According to r2SCAN, a neutral Ta vacancy in TaPd6Al (space group P4/mmm) (32-atom cell, from the pure elements) has a formation energy of 2.8 eV.
At the PBEsol level, a neutral As vacancy in LaRu2SiAs (space group I4mm) (25-atom cell, from the pure elements) shows a formation energy of 4.7 eV.
According to HSE06+D3(BJ), a neutral Se vacancy (site 2 of 5) in Ti2Sn2SSe7 (space group P1) (36-atom cell, from the pure elements) (remark: doubtful: it includes the strain energy of another functional's geometry) has a formation energy of 0.3 eV.
At the HSE06 level, neutral Ni on the Fe site (Ni_Fe) (next to 4 B, 8 Co, 2 Fe and 1 Ni) in B₄Co₄Fe₃Ni (space group Cmm2) (36-atom cell, from the pure elements) (remark: doubtful: it includes the strain energy of another functional's geometry) shows a formation energy of 0.3 eV.
At the BEEF-vdW level, a neutral Sn-on-Au antisite (5-fold site) in Ba2Au3Sn4Ge (space group P-4m2) (30-atom cell, from the pure elements) (remark: doubtful: it includes the strain energy of another functional's geometry) shows a formation energy of 1.1 eV.
According to LDA, a neutral C vacancy (next to 3 V and 3 Zr) in ZrV3C4 (space group R-3m) (32-atom cell, from the pure elements) (remark: doubtful: it includes the strain energy of another functional's geometry) has a formation energy of 0.4 eV.
According to SevenNet-0 (machine-learned potential), a neutral K-site vacancy (V_K) in Cl₂F₂KTi (space group P4/mmm) (24-atom cell, from the pure elements) has a formation energy of 2.0 eV.
According to PET-OMat-S (machine-learned potential), a neutral In-site vacancy (V_In) (site 2 of 2) in I₅In₄Tl (space group Immm) (30-atom cell, from the pure elements) has a formation energy of 0.4 eV.
At the r2SCAN level, a neutral native Zr interstitial (Zrᵢ) in Al₈CoZr₂ (space group P4/mmm) (33-atom cell, from the pure elements) shows a formation energy of 1.7 eV.
According to HSE06, a neutral Zn vacancy (site 6 of 6) in Zn6S3SeTe2 (space group Cm) (24-atom cell, from the pure elements) (remark: doubtful: it includes the strain energy of another functional's geometry) has a formation energy of 3.4 eV.
At the r2SCAN level, a neutral O interstitial defect (Oᵢ) in Co₃PtSc₂ (space group R3̄m) (24-atom cell, from the pure elements) (remark: doubtful) shows a formation energy of -2.4 eV.
According to r2SCAN, a neutral vanadium-site vacancy (v_V) in PdV₂ (space group Fd3̄m) (24-atom cell, Pd-rich) has a formation energy of 0.6 eV.